With DFT-LDA, we obtain for zinc-blende BeSe in F-43m an atomic volume of 16 Å³/atom.
Calculations on Si incorporated on the Li sublattice in LiLa2FeO6 in R-3 (on 1 of 4 sublattice sites) with DFT (PBEsol) (remark: not the ground state; doubtful) yield a computed maximum gap around the Fermi energy of 0.605 eV.
Calculations on Ta2S3 (110) in P21/m (11.4 Å thick) with GAM yield an electron affinity of 3.4 eV.
Calculations on Au incorporated on the Ni sublattice in HfCoNi4 in F-43m (on 1 of 16 sublattice sites) with DFT (r2SCAN) yield an energy of substitution of 0.6 eV.
With hybrid DFT (HSE06), we obtain for a neutral Pt vacancy (next to 12 Pt) in MoPt3 in P4/mmm (36-atom cell) a N(E) within ~0.4 eV of EF of 0.663 states/eV per atom.
With N12, we obtain for CsRb2Au3SbAs in Cm a formation energy referenced to the R-3m phases of CsRb2Au3Sb2 and CsRb2Au3As2 of 2.363 meV/atom.
With hybrid DFT (HSE06), we obtain for Li2MgZrSe4 in P2/m an enthalpy of formation of -1.5 eV per atom.
With hybrid DFT (HSE06), we obtain for a neutral Ir-on-Mg antisite in MgIr2In in P4/mmm (simulation box of 32 atoms) a N(E) within ~0.4 eV of EF of 0.256 states/eV per atom.
With r2SCAN+rVV10, we obtain for HfSbTe (100) in Immm (7.7 Å thick) a WF of 4.4 eV.
With hybrid DFT (HSE06), we obtain for Y2NiZnO6 (11-20) in R-3 (5.4 Å thick) an average distance from each atom to its closest neighbor of 1.923 Å, a slab thickness between the outermost nuclei of 4.821 Å and a closest atom–atom distance of 1.776 Å.
With DFT-LDA, we obtain for B2 LiTl (110) (21.7 Å thick) (remark: doubtful) a N(E) within ~0.2 eV of EF of 0.327 states/eV per atom.
Calculations on the (010) surface of Fe5Si in Cmmm (17.7 Å film) with hybrid DFT (HSE06) (remark: doubtful) yield a WF of 5.0 eV.
With r2SCAN+rVV10, we obtain for Ru incorporated on the Mn sublattice (site 2 of 2) in gamma-MnP4 (on 1 of 8 sublattice sites) a total spin magnetic moment of the cell of 1 Bohr magnetons and a maximum spin magnetic moment on a single atom of 0.856 Bohr magnetons.
With DFT-LDA, we obtain for Au incorporated on the Pt sublattice in MnPt2Sn4 in R-3m (on 1 of 8 sublattice sites) a N(E) within ~0.4 eV of EF of 0.482 states/eV per atom, a spin polarisation near the Fermi level of -21.91 %, a total spin magnetic moment of the cell of 13.93 Bohr magnetons and a maximum spin magnetic moment on a single atom of 3.418 Bohr magnetons.
Calculations on Pt incorporated on the Ag sublattice in Ca4AuAg2 in R-3m (on 1 of 8 sublattice sites) with hybrid DFT (HSE06) yield a N(E) within ~0.4 eV of EF of 0.559 states/eV per atom.
Calculations on Ru2Al3 (110) in I4/mmm (4.3 Å thick) with r2SCAN+rVV10 yield a N(E) within ~0.2 eV of EF of 0.814 states/eV per atom.
Calculations on Ba3Hg2P4 in C2/m with DFT (PBEsol) yield a mean interatomic distance between mercury and its 4 nearest neighbouring atoms of 2.692 Å.
With HISS, we obtain for Mn2Fe2Ni in Cm a computed energy gap of 0.0 eV.
Calculations on the (100) surface of Ta5Pt in Cmmm (10.0 Å film) with hybrid DFT (HSE06) yield a WF of 3.9 eV.
Calculations on Y2RuFe3 (10-10) in P63/mmc (13.1 Å thick) with DFT (r2SCAN) yield a N(E) within ~0.2 eV of EF of 0.741 states/eV per atom, a spin polarisation near the Fermi level of -37.10 % and a maximum spin magnetic moment on a single atom of 2.978 Bohr magnetons.
With DFT (r2SCAN), we obtain for ScNiSi3 (100) in Cmmm (7.6 Å thick) a surface formation energy of 1.6 J m-2.
With PET-OMat-S (machine-learned potential), we obtain for LuAu3 in Pmmn a bulk modulus K of 112 GPa.
With r2SCAN+rVV10, we obtain for a neutral N interstitial in Zr3Co2Zn in P4/mmm (24-atom supercell, referenced to the pure elements) a formation energy of -3.2 eV.
With TM, we obtain for Ir7Rh2 (11-20) in P-31m (9.4 Å thick) a N(E) within ~0.2 eV of EF of 1.192 states/eV per atom.